DFT results

We ran LAK ΔSCF on r²SCAN geometries on a Ga atom (neighbours O at 1.81, 1.82 and 1.93 Å; H at 1.60 Å; nearest metal Ga at 3.05 Å; 1.6 Å from the defect) at an O vacancy holding one H (charge +1; as H on metal; the missing O was bonded to 1 In, 1 Ga and 1 Zn; nearest metals Ga at 1.7 Å, In at 2.3 Å, Zn at 2.4 Å, In at 3.3 Å and Zn at 3.3 Å) in amorphous In-Ga-Zn oxide (In:Ga:Zn = 2:1:2) (remark: not checked against measurements; a learned potential made the glass; without the cell's charged background, about 0.2 eV higher per unit of positive charge) and found that its Ga 2p core-level shift (CLS) from the mean Ga binding energy in the pristine film is 0.39 eV. When the reaction Zr(CH3COO)2* + CH3COOH(g) → Zr(CH3COO)3* + H* (on O) at a top Zr atom (originally bonded to 6 O) on bare monoclinic ZrO2(-111) (1.33 nm² cell) is calculated with RPBE//r²SCAN+rVV10 (remark: not checked against measurements; a state may be metastable), the reaction energy ΔE for taking up the ligand is -0.60 eV.